formula & space group & system & theory & remark & result \\
\hline
shorted metal-ferroelectric-metal structure of Pca2_1 Hf0.5Zr0.5O2(001) with Mo(110) as top and bottom electrodes & - & 8 cation planes thick, ordered alloy, bcc Mo strained to fit the film, abrupt single-domain model, polarization counted from cubic fluorite, with Nb in place of the metal of the electrode's first plane at its top interface, polarized toward the top interface, at the interface that the polarization points away from & r2SCAN+rVV10 & not checked against measurements & surface density of contacts between the film's O and the electrode's Mo 18.9 per nm²; d_min(O_film–Mo_electrode) 2.07 Å; mean interfacial bond length between film O and electrode Mo 2.19 Å; surface density of contacts between the film's Hf and the electrode's Mo 12.6 per nm²; d_min(Hf_film–Mo_electrode) 2.94 Å; mean interfacial bond length between film Hf and electrode Mo 3.40 Å \\
a-In-Zn-O (cation ratio In:Zn = 2:1) & - & Zn atom (bonded to 4 O; 3.87 Å from the defect) at an O vacancy (charge 0; the missing O was bonded to 3 In and 1 Zn; nearest metals Zn at 1.8 Å, In at 1.8 Å, In at 2.5 Å, In at 2.7 Å and Zn at 3.8 Å) & r²SCAN & such values missed their lab check; a learned potential made the glass & zinc-67 quadrupolar coupling C_Q 23.9 MHz; EFG tensor asymmetry 0.47 \\
gaseous ReBr5 & - & name: rhenium pentabromide & ωB97M-V//ωB97X-D3(BJ) & not checked against measurements; unsure, as CCSD(T) disagrees & vertical ionization potential 9.22 eV \\
a-Ga-Zn-O (cation ratio Ga:Zn = 1:2) & - & O atom (bonded to 2 Ga and 1 Zn; 2.67 Å from the defect) at interstitial H (charge -1; as a hydroxyl; nearest metals Ga at 2.4 Å, Ga at 2.6 Å, Zn at 2.6 Å, Zn at 2.8 Å and Zn at 3.0 Å) & LAK on r2SCAN geometries & such values missed their lab check; a learned potential made the glass; metals trap two of the electrons, and in HSE06 such forms are almost never as stable as charge +1; the sign means little, as η is near 1 & ¹⁷O NMR quadrupolar coupling parameter C_Q -4.66 MHz \\
TaN (tantalum nitride) & No. 189 & V_N–S complex, S next to 5 Ta and 2 N & r²SCAN & rough, from a coarse k-mesh & defect relaxation volume 10.8 Å³ \\
a-In-Ga-O (cation ratio In:Ga = 1:1) & - & nearest metal to an H on metal at an O vacancy holding one H (charge -1; with two electrons trapped on metals) & HSE06 ΔSCF on r2SCAN geometries & not checked against measurements; a learned potential made the glass; without the cell's charged background, about 0.2 eV higher per unit of positive charge; some sites may ionize in a larger cell; some sites aren't minima in HSE06; some sites include a lasting rearrangement of the glass; most sites are probably less stable than at charge +1 & mean shift in Ga 2p core-electron binding energy (ΔCEBE) across 18 sites where the atom is gallium, measured from that element's average in the defect-free film -0.14 eV; lowest shift in Ga 2p core-electron binding energy (ΔCEBE) among 18 gallium sites, measured from the gallium mean in the defect-free film -0.78 eV; XPS binding-energy shift of Ga 2p from the gallium average in the defect-free film (highest value among 18 sites where the probed atom is Ga) 0.69 eV; mean Ga 2p binding-energy shift of the 14 sites coordinated by 3 O and 1 H, referenced to the mean for Ga in the defect-free film -0.12 eV; mean Ga 2p binding-energy shift of the 4 sites coordinated by 4 O and 1 H, referenced to the mean for Ga in the defect-free film -0.18 eV \\
sublimation 1/2 Li2(C11H25N2Si)2(s) → LiC11H25N2Si(g) (C11H25N2Si has SMILES CC(C)[N-][Si](C)(C)CN1CCCCC1) & - & molecular crystal, space group C2/c, 2 formula units per primitive cell & r2SCAN-D4//rev-vdW-DF2 & the same calculation in rev-vdW-DF2 missed its lab check on differences between like compounds & energy of sublimation in the static-lattice approximation 165.3 kJ/mol; molar enthalpy of sublimation at T = 298 K, taken as the electronic sublimation energy minus 2RT 160.3 kJ/mol \\
the Si vacancy on Mo/Si-terminated C11b MoSi2(103) & - & ideal cut & RPBE & the same calculation in r2SCAN missed its lab check on pure metals' adatoms; this ideal face wouldn't be stable in equilibrium & barrier height for migration along the [010] direction 0.92 eV; migration energy perpendicular to [010] 1.72 eV \\
wurtzite AlN & P63mc & Mg on Al's site next to a vacancy of Al, net spin 2 μB at charge +2 and 1 μB at charge +1, in a metastable form at charge +1 & HSE & the same atoms are lower as another defect; one charge is never the lowest (negative U) & mass-weighted displacement ΔQ between charge states +2 and +1 1.15 amu^½ Å; peak atomic displacement for the +2/+1 charge-state pair 0.11 Å \\
reaction [Sc(C2H5NO2)(OH)(H2O)4]²⁺ ⇌ [Sc(C2H4NO2)(OH)(H2O)4]⁺ + H⁺ in aqueous solution & - & ligand, in any protonation state: glycinate & LC-ωPBE-D3(BJ)/SMD//B3LYP-D4 with no outer waters and a literature proton hydration energy & the same calculation in ωB97M-V/SMD missed its lab check; the method's mean absolute error on like measurements is 4.1 log units & −log₁₀ Ka (T = 25 °C) 4.7 \\
O dangling bond (backed by one Si) with added H near the interface of SiO2 on Si(001) under 1.5% biaxial tension & - & 5.4 Å into the amorphous SiO2 from interface 1 & r²SCAN & one site in one model; shallow levels aren't counted; a lower structure may be missing & Fermi-level-independent charge state within the band gap of Si 0.00 e \\
gaseous nHexNH2 & - & name: hexylamine & G0W0@ωB97X-D3(BJ)//ωB97X-D3(BJ) & - & BE of occupied level 7 (levels counted from the highest, degeneracies grouped) 13.3 eV; BE of occupied level 8 (levels counted from the highest, degeneracies grouped) 13.7 eV; BE of occupied level 9 (levels counted from the highest, degeneracies grouped) 14.2 eV; BE of occupied level 10 (levels counted from the highest, degeneracies grouped) 14.8 eV; BE of occupied level 11 (levels counted from the highest, degeneracies grouped) 15.2 eV; BE of occupied level 12 (levels counted from the highest, degeneracies grouped) 15.7 eV \\
gas-phase abstraction MoH2(EtCp)2 + CH3 → MoH2(cyclo[C(CHCH3)CHCHCHCH])(EtCp) + CH4 & - & - & transition-state theory with Eckart tunneling on r2SCAN-D4//ωB97X-D3(BJ) & not checked against measurements & common logarithm of the high-pressure limiting rate coefficient in cm³ molecule⁻¹ s⁻¹ at 100 °C -16.0; common logarithm of the high-pressure limiting rate coefficient in cm³ molecule⁻¹ s⁻¹ at 200 °C -15.5; common logarithm of the high-pressure limiting rate coefficient in cm³ molecule⁻¹ s⁻¹ at 300 °C -15.1; common logarithm of the high-pressure limiting rate coefficient in cm³ molecule⁻¹ s⁻¹ at 400 °C -14.8 \\
the aqueous conversion of [Pb(C2H7NO)2(H2O)]²⁺ (roughly square pyramidal, singlet, ligand bound by 2 alcohol OH and 2 amine N, protonated at coordinated alcohol O ×2) to [Pb(C2H7NO)2]²⁺ (seesaw, singlet, ligand bound by 2 alcohol OH and 2 amine N, protonated at coordinated alcohol O ×2) & - & balanced by liquid water; ligand, in any protonation state: ethanolamine & PBE0-D3(BJ)/SMD//B3LYP-D4 with no outer waters & not checked against measurements & standard Gibbs energy change (ΔG°, 25 °C) -5.0 kJ/mol \\
the aqueous cleavage of the Nb-N bond of NbO(OH)2-NHNbO(OH)2 (a cluster model of the oxidised surface of a nitride of Nb) by water & - & 3 further explicit waters, in pure water, hydrolysis & LC-ωPBE-D3(BJ)/SMD//B3LYP-D4 & this method missed its lab check; the metal has fewer neighbors than in many solids, so may react far more easily than its film; the metal may hold too few waters; ωB97M-V's barriers on metals are below measured ones; forms with a further bridge, which can be much lower, were left out & Gibbs free energy of activation ΔG‡ at 25 °C for the greatest climb from the reactants or any previously reached minimum 31.2 kJ/mol; log10 of the per-bond transition state theory rate in s⁻¹ at 25 °C in pure H2O 7.3 \\
Rh(cod)Cp(g) + PH3(g) → Rh(PH2)(cod)(g) + CpH(g) & - & cod: 1,5-cyclooctadiene & transition-state theory with Eckart tunneling on ωB97M-V//ωB97X-D3(BJ) & this method missed its lab check on rates & common logarithm of the high-pressure limiting rate coefficient in cm³ molecule⁻¹ s⁻¹ at 100 °C -32.4; common logarithm of the high-pressure limiting rate coefficient in cm³ molecule⁻¹ s⁻¹ at 200 °C -28.5; common logarithm of the high-pressure limiting rate coefficient in cm³ molecule⁻¹ s⁻¹ at 300 °C -25.9; common logarithm of the high-pressure limiting rate coefficient in cm³ molecule⁻¹ s⁻¹ at 400 °C -24.1 \\